Simulation summary

MACE-MPA-0 (machine-learned potential) run on PdAg4Sn [C2/m] (remark: without LO-TO splitting) finished: highest zone-center phonon frequency = 147 cm⁻¹
r²SCAN run on MgLa2O4 (magnesium lanthanum oxide) [Imma, #74] finished: mean electron effective mass = 0.52 electron masses